DFT results

ScIn₃O₄Cl₂Br₂ (space group Fmm2, #42)
functional: HSE06+D3(BJ)
ΔEf: -1.90 eV per atom

AgMgAsS4 (space group I-4)
functional: AM05
mean atomic volume: 22.2 A^3/atom

TiHfTaGe₆ (space group P2, #3), at a pressure of 4.5 GPa
functional: r²SCAN
average DOS within approximately ±0.2 eV of the Fermi level: 0.274 states/eV per atom

alpha-Zn₂V₂O₇, -1.5% uniaxial deformation along [001], cell otherwise fixed
functional: r2SCAN+rVV10
energy difference ΔE with respect to the unstrained lattice: 1.408 meV/atom
uniaxial normal stress (compression negative): -2.306 GPa

In₂ZrF₆ (space group C2/m, #12), +1% axial strain in the [100] direction
functional: GGA-PBEsol
lowest Γ-point phonon frequency excluding acoustic modes (imaginary reported as negative): 36.10 1/cm
mean electronic dielectric constant ε∞: 3.321
static refractive index n(0) averaged over directions: 1.822

MgY2SnN4 (space group I-42m)
functional: PET-OMat-S (machine-learned potential)
bulk modulus K: 104 GPa

Na₂AgAs (space group Cmcm, #63)
functional: GW (G0W0@r2SCAN)
computed minimum direct band gap: 1.087 eV

Mg₃MnSe₂Te₂ (space group R3m, #160)
functional: TM
remark: not the ground state; doubtful
average electron effective mass: 5.46 mₑ